Compound & Case & Theory & Remark & Minimum bond distance r$_{min}$(Hf–O) [angstrom] & Longest Hf–O bond length [angstrom] & Surface–adsorbate Hf–Cl bond length [angstrom] \\
\hline
clean (001)-oriented monoclinic HfO$_{2}$ surface & surface Hf atom (bonded to 5 O, and to Cl of the adsorbate; 0.9 Å below the adsorbate-free surface's top heavy atom; one of 2 alike) beside reacted TiCl4 (split into Cl3Ti (on Hf and O) and Cl (on Hf)), θ = 0.95 nm⁻² & r²SCAN+rVV10 & the surface is metastable, as it has a lower form; other products may be lower & 1.88 & 2.44 & 2.69 \\